DFT results

CdPtSn₂O₆ (Cmmm), at a pressure of 1.5 GPa
functional: DFT-PBEsol
minimum optical phonon frequency ω_min at the Γ point (imaginary modes negative): 63.14 1/cm

TiHfSSe₃ (P3m1)
functional: r2SCAN+rVV10
minimum optical phonon frequency ω_min at the Γ point (imaginary modes negative): 24.99 1/cm

ThCr2Si2-type SrCo₂Si₂
functional: DFT-PBEsol
minimum optical phonon frequency ω_min at the Γ point (imaginary modes negative): 162.7 1/cm

SnGe₄Se₄Te (R3m)
functional: r2SCAN+rVV10
minimum optical phonon frequency ω_min at the Γ point (imaginary modes negative): 37.52 1/cm